r2SCAN run on trigonal Rb3Pb2PaO6 (rubidium lead protactinium oxide) (No. 164) finished: distance to the convex hull = 0.0 meV/atom, cohesive energy = 4.83 eV atom⁻¹, density = 6.55 g/cm³, formation enthalpy with spin-orbit coupling = -2.203 eV atom⁻¹
r2SCAN+rVV10 run on Cs2KPmCl6 (P21/c) finished: energy separation between the two highest valence bands = 0.00 eV
r2SCAN run on monoclinic Ca-Cu-Ag compound Ca4Cu2Ag5 (No. 10) finished: cell volume per atom = 23 Å^3/atom
r2SCAN run on Sc2Co3Zn (R-3m) finished: plasma energy ħω_p = 4.24 eV, square root of the mean-square Fermi velocity = 4.08 ×10⁵ m/s, ρ·λ = 12.4 ×10⁻¹⁶ Ω m², lowest Drude plasma frequency = 3.74 eV, maximum plasma frequency = 5.09 eV, resistivity × MFP along the best axis = 9.63 ×10⁻¹⁶ Ω m²
r2SCAN+U run on triclinic LiMnO(AsO4) (No. 2) finished: distance to the convex hull = 30 meV/atom, density = 4.35 g/cm³
r2SCAN+rVV10 run on monoclinic Na2CaThSe4 (sodium calcium thorium selenide) (No. 10) finished: calculated SOC-corrected minimum direct gap = 2.24 eV
r2SCAN run on La5Co2Au (I4/mcm) finished: calculated E_gap = 0.0 eV
r2SCAN run on orthorhombic Ca-Au-Zn-Ga compound CaAuZnGa2 (No. 44) finished: formation energy per atom = -0.5 eV atom⁻¹
r2SCAN run on Ca3LaPd2 (Pmc21) finished: formation energy per atom = -0.5 eV atom⁻¹
r2SCAN+rVV10 run on monoclinic SrTe2F10 (No. 15) finished: avg. Bader vol. (Sr) = 16.7 Å³, avg. Bader vol. (Te) = 14.8 Å³, avg. Bader vol. (F) = 13.3 Å³
r2SCAN run on monoclinic CsAgTiO3 (cesium silver titanium oxide) (No. 15) finished: electric field gradient (EFG) V_zz at titanium nuclei = 3.14 ×10²¹ V/m², η_Q(Ti) = 0.46, Ti NQCC (absolute value) = 18.8 MHz, highest ν_NQR(Ti) = 3.93 MHz
r2SCAN run on tetragonal Ti4MoC4 (titanium molybdenum carbide) (No. 87) finished: electronic density of states at the Fermi level N(E_F) = 0.41 per eV per atom